Formula; Symmetry; Case; Functional; Formation energy [eV]
orthorhombic K2Ag2TiS4; C222; point defect O_{i}^{0}, 36-atom cell, from the pure elements; GGA-PBEsol; -0.9